a dielectric-dependent hybrid+SOC predicts that the K$_x$Ag$_{1-x}$TaO$_3$ (x = 0.5)–Sr$_x$Pb$_{1-x}$TiO$_3$ (x = 0.5) heterointerface, (001) orientation, at the in-plane lattice constant of SrTiO$_3$ (remark: this method failed a lab check: barrier for electrons) has an electron barrier from K$_{0.5}$Ag$_{0.5}$TaO$_3$ into Sr$_{0.5}$Pb$_{0.5}$TiO$_3$ of -0.108 eV.
r2SCAN+rVV10 predicts that PbBrF (001) [P4/nmm] on BaTiO$_3$ (100) [P4mm] has a work of separation of 0.499 J m-2, a closest atomic contact across the interface of 2.87 Å and an interfacial dipole of -0.874 eV.
r2SCAN+rVV10 gives RuIn$_3$ (001) [P4$_2$/mnm] on Al$_2$O$_3$ (01-12) [R-3c] a work of separation of 0.937 J m-2, a closest atomic contact across the interface of 2.19 Å and an interfacial dipole of -0.0149 eV.
r2SCAN+rVV10 with HSE06 band edges predicts that a Sb$_2$Se$_3$ (101) [Pnma]/ZnSnP$_2$ (110) [I-42d] stack, coincidence cell 2 has a hole barrier from Sb$_2$Se$_3$ into ZnSnP$_2$ of -0.443 eV and an electron barrier from ZnSnP$_2$ into Sb$_2$Se$_3$ of -0.819 eV.
r2SCAN+rVV10 with HSE06 band edges gives a film of P21/c PrCuS2(001) on F-43m BAs(110) (remark: 4f levels left out) a hole barrier from PrCuS$_2$ into BAs of -0.388 eV and an electron barrier from BAs into PrCuS$_2$ of -0.0850 eV.
r2SCAN+rVV10 gives Ba$_4$Sb$_2$O (101) [I4/mmm] on Mg$_2$V$_2$O$_7$ (010) [P-1] a work of separation of 0.884 J m-2, a closest atomic contact across the interface of 2.54 Å and an interfacial dipole of -2.38 eV.
r2SCAN+rVV10 gives a MoS$_2$/BiOBr van der Waals heterostructure an E$_b$ of 13.9 meV/Å², an interlayer separation of 3.40 Å and an interfacial dipole of 0.219 eV.
HSE06 with r2SCAN's spin-orbit shift gives a PtTe$_2$/BiITe van der Waals heterostructure (remark: unreliable, as it has next to no gap) a calculated bandgap of BiITe of 1.17 eV and a calculated bandgap of PtTe$_2$ of 0.646 eV.
r2SCAN gives chalcopyrite MgGeP$_2$ a V/N of 22.1 Å³ per atom.
r2SCAN+rVV10 predicts that Pm-3m YZn(110) on Pnma ScAlO3(100) has a closest atomic contact across the interface of 2.31 Å and an interfacial dipole of 0.588 eV.
HSE06 with r2SCAN's spin-orbit shift predicts that a WS$_2$/HfNI van der Waals heterostructure has a calculated bandgap of HfNI of 1.37 eV and a calculated bandgap of WS$_2$ of 2.04 eV.
r2SCAN+rVV10 gives HfIr$_3$ (111) [Pm-3m] on BeO (0001)B [P6$_3$mc], coincidence cell 2 (remark: this method failed a lab check: work of separation) a work of separation of 2.03 J m-2.
r2SCAN+rVV10 gives YSi$_2$ (001) [I4$_1$/amd] on Ti$_3$AlN (100) [Pm-3m] a work of separation of 3.56 J m-2, a closest atomic contact across the interface of 2.61 Å and a contact potential difference of 0.870 eV.
r2SCAN+rVV10 predicts that the RuAl (110)–Li$_2$O (111) interface has an interface spacing of 2.49 Å.
r2SCAN+rVV10 gives F-43m SiGe(110) on I4/mmm Dy2O2Te(103) a work of separation of 1.21 J m-2, a closest atomic contact across the interface of 1.77 Å and an interfacial dipole of 1.57 eV.
r2SCAN+rVV10 predicts that P63/mmc Zr(0001) on I4/mmm Y2BiO2(001) has a work of separation of 2.95 J m-2, a closest atomic contact across the interface of 2.88 Å and a contact potential difference of -0.510 eV.